DFT results

tetragonal GaAlP2 (gallium aluminum phosphide) (space group P-4m2)
functional: SevenNet-0 (machine-learned potential)
cell volume per atom: 20.9 Å^3/atom

tetragonal WGeSi (space group I4mm), Cr-on-W substitution, 1-in-9 replacement
functional: DFT (PBE)
energy of substitution: 0.18 eV

trigonal Ga2AlAsSb2 (space group P3m1), neutral vacancy on the Sb sublattice (next to 3 Al and 1 Ga), 24-atom supercell
functional: r2SCAN meta-GGA
average outward displacement of the defect's nearest neighbors: -0.177 Å
displacement d_max of the most displaced host atom: 0.696 Å

monoclinic Mo3S4Se2 (space group Cm), isolated sheet, 1-layer-thick film
functional: DFT-LDA
ΔE_f: -0.91 eV atom⁻¹

SrPd2As2 (space group I4/mmm), (100) surface, 4.4 Å film
functional: r2SCAN meta-GGA
density of states within about 0.2 eV of the Fermi energy: 0.412 states/eV per atom

PdPt3GeSi3 (space group Pm)
functional: PET-MAD-S 1.6 (machine-learned potential)
ΔE_f: -0.61 eV atom⁻¹

hexagonal La-Mg-Al compound LaMg2Al3 (space group P6/mmm), Zn-on-Mg substitution, 1-in-12 replacement
functional: PET-OMat-S (machine-learned potential)
energy of substitution: -0.34 eV

monoclinic W3MoSe4Te4 (space group Cm), Sb-on-Te substitution (site 1 of 4), x_Sb = 25%
functional: PBE+D3(BJ)
lattice parameter along the a axis: 27.62 Å
unit-cell edge length b: 3.348 Å
c lattice constant: 5.808 Å
mean dopant-site bond length (CN = 3): 2.790 Å
relative change in mean atomic volume: -1.024 %

β-H2NiO2, isolated sheet, 1-layer-thick film
functional: DFT-LDA
electron effective mass: 1.96 m₀

rhombohedral GST124 (GeSb2Te4) (space group R-3m)
functional: DFT (PBEsol)
ΔE_f: -0.01 eV atom⁻¹
expt.: formation enthalpy = -79.14 kJ/mol (layered tetradymite-like, 298 K, silver-saturated, extrapolated from 455-505 K, EMF of galvanic cells)

monoclinic In2Al2GaAs5 (indium aluminum gallium arsenide) (space group C2)
functional: HSE06@PBE
calculated bandgap energy: 1.43 eV

cubic Sc-Ta-Mo compound ScTaMo4 (space group F-43m), neutral Mo on the Sc site, 24 atoms per supercell, pure elements as reference
functional: MACE-MPA-0 (machine-learned potential)
ΔE_f: 1.48 eV